Within BLYP, a (10-10) film of La3RuIn (about 13 Å thick (on the ordered crystal's own axes), with Lu for the outermost La) is found to have a calculated band gap Eg of 0.00 eV.

An Ir_Mg center in MgCu₂O₃ (#59) (1 in 8) was studied in r²SCAN (remark: doubtful), where its density of electronic states g(E) within roughly 0.4 eV on either side of the Fermi level equals 0.242 states/eV per atom, its cell spin magnetic moment equals 3.266 Bohr magnetons and its largest atomic spin magnetic moment equals 0.563 Bohr magnetons.

K₂NaUCl₆ (#225) was studied in OFR2, where its conduction-band effective mass equals 0.47 m₀.

The (110) face of CaPtAl₄ (#63) (12.1 Å film) was studied in PBEsol (remark: doubtful: the cells may differ in a second way, such as a distortion that only some of them made, so their differences needn't come from the stated change), where its workfunction equals 3.67 eV.

A Cd_Zn center in Ba₂PtCuZn₆ (#166) (1 in 18) was studied in PBEsol, where its density of electronic states g(E) within roughly 0.4 eV on either side of the Fermi level equals 0.511 states/eV per atom.

A Ge_P center in wurtzite-derived Zn₂PN₃ (1 in 6) was studied in PBEsol, where its substitutional energy equals 3.00 eV.

The (100) surface of SrIn2Bi (Pmmn) (9.7 Å film) was studied in MS0 (remark: doubtful: it includes the strain energy of another functional's geometry), where its surface energy γ equals 0.45 J m⁻².

AgSn4Sb5 (I4/mmm) was studied in PBEsol, where its bulk modulus K equals 61 GPa.

A sheet of Ge4S6TeSe was studied in TASK (remark: doubtful), where its workfunction equals 5.17 eV.

The (11-20) face of ScMoO₂ (#166) (9.1 Å film) was studied in PBEsol (remark: doubtful: the cell isn't fully relaxed), where its surface energy γ equals 0.61 J m⁻².

zinc metastannate (ZnSnO₃) (#167) was studied in MACE-MPA-0 (machine-learned potential), where its formation enthalpy equals -1.66 eV atom⁻¹.

The (010) face of MnFeB₂ (#38) (7.2 Å film) was studied in HISS, where its density of electronic states g(E) within roughly 0.2 eV on either side of the Fermi level equals 0.207 states/eV per atom, its spin polarization around the Fermi energy equals 16.57 % and its largest atomic spin magnetic moment equals 3.810 Bohr magnetons.

A Na_Si center in α-quartz silica (5.56% Na) was studied in r2SCAN+D3(BJ)-ATM (remark: doubtful: the cell's symmetry or starting geometry may have kept it from a lower structure), where its cell spin magnetic moment equals 3 Bohr magnetons and its largest atomic spin magnetic moment equals 0.595 Bohr magnetons.

Al substituting for Ge in GeSiO4 (I-4) (1 in 5) was studied in DD-RSH-CAM, where its cell spin magnetic moment equals 1 Bohr magnetons and its largest atomic spin magnetic moment equals 0.235 Bohr magnetons.

A sheet of Hf2ZrS4Te2 (C2/m) (2 layers) was studied in HSE06+D3, where its calculated band gap Eg equals 0.54 eV.

The (101) face of Pd₃ZnIn₂ (#123) (9.0 Å film) was studied in r²SCAN, where its workfunction equals 4.25 eV.

Within PBEsol, the (100) face of MnCoNi₂ (#139) (5.2 Å film) is found to have a workfunction of 4.77 eV.

MoIrAl (Imma) was studied in r²SCAN, where its density of electronic states g(E) within roughly 0.2 eV on either side of the Fermi level equals 0.674 states/eV per atom.

Within r2SCAN+D3(BJ), a Bi_Te center in VPt₂Se₄Te₂ (#12) (1 in 6) is found to have a density of electronic states g(E) within roughly 0.4 eV on either side of the Fermi level of 0.363 states/eV per atom, a spin polarization around the Fermi energy of 33.36 %, a cell spin magnetic moment of 4.592 Bohr magnetons and a largest atomic spin magnetic moment of 1.774 Bohr magnetons.

Within r²SCAN, Y₆BiSb₂O₆ (#69) is found to have a formation enthalpy of -3.01 eV atom⁻¹.

The (10-10) face of Mg₂Ni₃P (#194) (8.5 Å film) was studied in PET-MAD-S 1.6 (machine-learned potential), where its surface energy γ equals 1.65 J m⁻².

The (010) face of PtPd₂Cu (#63) (7.7 Å film) was studied in r2SCAN+rVV10, where its workfunction equals 5.23 eV.

An Au_Fe center (next to 6 Ga and 3 U) in U₃Fe₂PtGa₃ (#143) (1 in 6) was studied in LDA (remark: doubtful), where its substitutional energy equals 0.24 eV.

Within r²SCAN, the (101) face of CaRuB (#129) (10.6 Å film) is found to have a mean nearest-neighbour distance of 2.325 Å, a geometric slab thickness excluding atomic radii of 9.294 Å and a minimum nearest-neighbour distance of 2.031 Å.